DFT results

When rhombohedral CuFeHf2O6 (R3) is calculated with MACE-MPA-0 (machine-learned potential), the incompressibility is 149 GPa.
When ZrVN2 (Pmmn) is calculated with PET-OMat-S (machine-learned potential), the incompressibility is 244 GPa.
We ran PW91 on Li2Se (Fm-3m) and found that its incompressibility is 29 GPa.
We ran vdW-DF-cx on cubic GeHfO3 (Pm-3m) and found that its incompressibility is 180 GPa.
We ran PET-MAD-S 1.6 (machine-learned potential) on tetragonal CsCuZrN2 (P-4m2) and found that its incompressibility is 75 GPa.
We ran SevenNet-l3i5+D3(BJ) (machine-learned potential) on rhombohedral ScSbSe2Te (R3m) and found that its incompressibility is 37 GPa.
When trigonal W4Se5Te3 (P3m1) is calculated with PET-OMAD-S+D3(BJ) (machine-learned potential), the incompressibility is 72 GPa.
We ran PET-OMat-S (machine-learned potential) on trigonal MnPtCu (P3m1) (remark: not the ground state) and found that its incompressibility is 132 GPa.
We ran MACE-MPA-0 (machine-learned potential) on hexagonal TiGe (P6_3/mmc) and found that its incompressibility is 92 GPa.
We ran LDA on tetragonal Pb3Si2C (I-4m2) and found that its incompressibility is 61 GPa.
We ran MACE-MPA-0 (machine-learned potential) on PbGe3O8 (Cmmm) and found that its incompressibility is 172 GPa.
When Al2SeS (P-6m2) is calculated with PBE+D3(BJ), the incompressibility is 32 GPa.
When orthorhombic Ta3VW2N6 (Pmm2) is calculated with PET-OMAD-S (machine-learned potential), the incompressibility is 335 GPa.
We ran SevenNet-0 (machine-learned potential) on orthorhombic IrNiSi2 (Pmn2_1) (remark: doubtful: it relaxed to a cell whose proportions differ from the given one's by over 8%) and found that its incompressibility is 168 GPa.
We ran PET-MAD-S 1.6 (machine-learned potential) on monoclinic Sc5InN6 (P2/m) and found that its incompressibility is 192 GPa.
When tetragonal LuNbO4 (I4_1/amd) is calculated with PBEsol, the incompressibility is 148 GPa.
Experimentally, Co (P63/mmc) has a bulk modulus of 187 GPa (polycrystal, 298 K). We ran r2SCAN on bcc Co (remark: doubtful: the cell is unstable against strain in DFT) and found that its incompressibility is 212 GPa.
When trigonal TiTaC (P3m1) is calculated with SevenNet-l3i5 (machine-learned potential) (remark: doubtful: the cell is unstable against strain in DFT), the incompressibility is 170 GPa.
When monoclinic Sc5In2N7 (C2/m) is calculated with SevenNet-0 (machine-learned potential), the incompressibility is 182 GPa.
We ran PBEsol on YAgMg (P-62m) (on the lattice of YAgGe) and found that its incompressibility is 95 GPa.
In the lab, SnO2 (P42/mnm) shows a bulk modulus of 212.3 GPa (adiabatic). We ran PET-OMat-S (machine-learned potential) on rhombohedral SnO2 (R32) and found that its incompressibility is 25 GPa.
We ran PBEsol on Al3P2As (Cc) and found that its incompressibility is 82 GPa.
We ran PET-OMat-S (machine-learned potential) on trigonal InCuSnBi (P3m1) and found that its incompressibility is 39 GPa.
We ran SevenNet-0 (machine-learned potential) on YPbPS (P4/mmm) and found that its incompressibility is 71 GPa.